DFT results

At the LAK on r2SCAN geometries level, amorphous In-Zn oxide (In:Zn = 1:2) (defect-free) (remark: such values missed their lab check; a learned potential made the glass) shows a mean absolute ¹⁷O quadrupolar coupling constant C_Q averaged over 7 quenched samples of 2.40 MHz, an average magnitude of the ¹⁷O quadrupole coupling constant C_Q, lowest of 7 melt-quenched structures of 2.11 MHz, an upper end of the range of mean ¹⁷O C_Q magnitudes across 7 quenched samples of 2.57 MHz, a 1σ scatter of the mean quadrupole coupling constant magnitude C_Q of ¹⁷O over 7 quenched samples of 0.15 MHz, a mean magnitude of the ⁶⁷Zn nuclear quadrupole coupling constant C_Q, averaged over 7 quenched samples of 20.7 MHz and a mean size of the quadrupole coupling C_Q of ⁶⁷Zn, lowest of 7 quenched samples of 19.6 MHz.